Computed values

the aqueous cleavage of the Si-N bond of Si(NH2)3-NHSiH3 (a cluster model of silicon nitride) by NH2OH (by its O) (3 additional explicit H₂O, etchant at 1 mol L⁻¹, associative reaction path) was studied in ωB97M-V/SMD//B3LYP-D4 (remark: this method missed its lab check; ωB97M-V's Si-N barriers are far below those from measured etch rates), where its activation free energy at 25 °C (largest rise from the reactants or any earlier minimum) equals 71.0 kJ mol⁻¹, its base-10 logarithm of the per-bond Eyring rate in s⁻¹ at 25 °C and an etchant concentration of 1 mol L⁻¹ equals 0.4 and its log10 k_Eyring (second order, per bond, k in L mol⁻¹ s⁻¹, dilute limit, 25 °C) equals 0.4.
Within r²SCAN ΔSCF on r²SCAN+rVV10 geometries, a C atom (in C5H8O2; bonded to H and 2 C) of reacted acetylacetone (enol) (turned into C6H11O2 (with CH3 from the slab, on Si)) on α-cristobalite SiO2(101) surface with 2.4 OSi(CH3)3 and 2.4 OH groups per nm² (adsorbed at an areal density of 0.61/nm²) (remark: its lab check passed, but had no case like this; one of several forms of this termination; other products may be lower) is found to have a C 1s binding energy (referenced to the vacuum level of the adsorbate-free surface, calibrated to one measured line) of 288.39 eV.
AlMe2Cl on F-terminated Si(100)-(2×1) with one F per dimer atom (coverage 0.85 per nm², reacted: split into AlCH3FCl (with F from the surface, on F) and CH3 (on Si), 1 Al-C bond opened) was studied in rev-vdW-DF2//r²SCAN+rVV10 (remark: not checked against measurements; counts from the monomer, though the vapour can be largely dimers; other products may be lower), where its reactive adsorption energy from the gas (negative if exothermic) equals -2.06 eV.
[In(C10H12N2O8)(H2O)2]- in aqueous media (dodecahedral, singlet, ligand bound by 2 amine N and 4 carboxyl O; ligand, in any protonation state: ethylenediaminetetraacetate) was studied in B3LYP-D4/C-PCM with no outer waters, where its highest harmonic vibrational frequency equals 3819 cm^-1.
the vapor-phase ligand metathesis of SiH2I2 with Al(C2H5)3 giving SiHI2CH2CH3 and AlH(C2H5)2 was studied in transition-state theory with Eckart tunneling on ωB97M-V//ωB97X-D3(BJ) (remark: not checked against measurements), where its log10 of the fraction of collisions leading to reaction at 100 °C (high-pressure limit) equals -15.2, its log10 of the fraction of collisions leading to reaction at 200 °C (high-pressure limit) equals -13.5, its log10 of the fraction of collisions leading to reaction at 300 °C (high-pressure limit) equals -12.3 and its log10 of the fraction of collisions leading to reaction at 400 °C (high-pressure limit) equals -11.5.
Within ωB97M-V//ωB97X-D3(BJ), gaseous AlH(nBu) (name: butylhydridoaluminium) (remark: not checked against measurements) is found to have a vertical ionization potential of 6.83 eV, an E(neutral) − E(anion) with both at the neutral equilibrium geometry of 0.57 eV, an adiabatic electron affinity EA_ad of 1.03 eV and a vertical electron detachment energy of the anion of 1.28 eV.
Pbcn-phase HfO2 with Lu and Nb substituting 6.25% and 6.25% of the cations, respectively (unstressed, disorder represented by a single Hf28Lu2Nb2O64 quasirandom cell) was studied in HSE06 on r²SCAN+rVV10 geometries (remark: not checked against measurements), where its energy of the highest filled state with respect to the polar Pca2_1 phase's, with the anions as the alignment reference equals -0.36 eV and its conduction band minimum relative to that of the polar Pca21 phase (aligned at the anions) equals 0.14 eV.
the gas-phase reaction In(acac)3 + NH3 → In(NH2)(acac)2 + Hacac (acac: acetylacetonato) was studied in transition-state theory on ωB97M-V (remark: not checked against measurements; the saddle lies below the separated products; the barrier from the reactants' complex may be much higher), where its log10 of the effective first-order rate constant in s⁻¹ for 100 Pa of coreactant at 200 °C equals -6.7, its log10 of the effective first-order rate constant in s⁻¹ for 100 Pa of coreactant at 300 °C equals -5.1 and its log10 of the effective first-order rate constant in s⁻¹ for 100 Pa of coreactant at 400 °C equals -4.0.
Within hybrid DFT (HSE06), the (V_Si + H_i) complex in zincblende Si0.5Ge0.5 (alloy with ordered site occupancies, energetically preferred defect structure taken separately for each charge) (remark: it may have changed its form; not checked against measurements) is found to have a CTL (+1/0) from the valence band edge at -1% strain, [110] uniaxial loading, most favourable orientation of 0.013 eV.
Within PBEsol + Boltzmann transport with a constant mean free path, cubic Au4Al in P2_13 (crystal structure from r2SCAN) (remark: not checked against measurements) is found to have a [ρ(B) − ρ(0)]/ρ(0) (orbital, B ⊥ J, mean of three axes, Bλ = 100 T nm) of 3.8 %, a [ρ(B) − ρ(0)]/ρ(0) (orbital, B ⊥ J, mean of three axes, Bλ = 1000 T nm) of 98 %, a longitudinal orbital MR (three-axis average, field × mean free path = 100 T nm) of 1.9 % and a longitudinal orbital MR (three-axis average, field × mean free path = 1000 T nm) of 26 %.
Within HSE06 on r²SCAN+rVV10 geometries, a freestanding (010)-oriented Hf0.5Zr0.5O2 thin film 6 cation layers thick, cut from the ferroelectric orthorhombic Pca2_1 phase (polar axis along c, alternating Hf and Zr planes, 1 HCl adsorbed per 27 Å² surface cell on each side) (remark: not checked against measurements; sensitive to the arrangement of H) is found to have an absolute value of the vacuum-level discontinuity across the film of 0.00 eV and a change in ionization potential relative to the bare film (from the bulk VBM, averaged over both surfaces) of 0.57 eV.
a bilayer of α-In2Se3 (fourfold side down) in AbBcA BaAcB stacking (anion positions in capital letters, lowest atomic plane first) was studied in HSE06 on r²SCAN+rVV10 geometries (remark: not checked against measurements; a layer's own planes slip at some shifts, so it may keep its form only by symmetry), where its valence-band maximum (VBM) aligned to the vacuum above the slab (at a fraction 0.30 of the Γ→M line) equals -6.956 eV, its fraction of the VBM state localized on layer 1 from the bottom equals 0.00 %, its fraction of the VBM state localized on layer 2 from the bottom equals 100 %, its CBM at Γ vs. vacuum (top surface) equals -6.755 eV, its layer 1 contribution to the CBM (layers counted from the bottom) equals 94 % and its layer 2 contribution to the CBM (layers counted from the bottom) equals 6 %.
the gas-phase reaction [Au(Me-amd)]2 → 2 Au(Me-amd) (Me-amd: N,N'-dimethylacetamidinato) was studied in PBE0-D3(BJ) (remark: not checked against measurements), where its reaction enthalpy for dissociation at 298 K equals 468.2 kJ mol⁻¹ and its reaction entropy at a temperature of 298 K and a pressure of 1 bar equals 225 J/(mol K).
Within LAK ΔSCF on r²SCAN geometries, an In atom (neighbours O at 2.14, 2.17, 2.17, 2.22 and 2.52 Å; H at 1.83 Å; nearest metal Zn at 2.99 Å; 1.83 Å from the defect) at an O vacancy holding one H (charge -1; as H on metal; the missing O was bonded to 3 In; nearest metals In at 2.0 Å, In at 2.2 Å, In at 2.3 Å, Ga at 3.2 Å and Zn at 3.6 Å) in amorphous InGaZnO4 of low density (4.75 g/cm³) (remark: not checked against measurements; a learned potential made the glass; it may ionize in a larger cell; metals trap two of the electrons, and in HSE06 such forms are almost never as stable as charge +1; without the cell's charged background, about 0.2 eV higher per unit of positive charge) is found to have an In 3d core-level shift (CLS) from the mean In binding energy in the pristine film of 0.12 eV.
charge-compensated Ca-doped tetragonal Hf0.5Zr0.5O2 (P42/nmc) with Ca on 3.12% of cation sites and vacancies on 1.56% of O sites (in-plane cell vectors of the polar phase's (111) plane scaled by -2% biaxial strain, own orientation of lowest energy, one special quasi-random Zr16Hf15CaO63 cell) was studied in r²SCAN+rVV10 (remark: this method missed its lab check; the tetragonal cell is distorted, and is tetragonal only on average), where its energy referenced to the polar Pca21 film equals 13.4 meV per formula unit.
Mo solute at the Σ7(0001) twist GB in hcp Ru (areal solute density 0.75 atoms/nm²) was studied in DFT (r2SCAN) (remark: this method missed its lab check), where its segregation energy at the most stable site, relative to the most stable site in bulk Ru (negative = bound) equals -0.14 eV.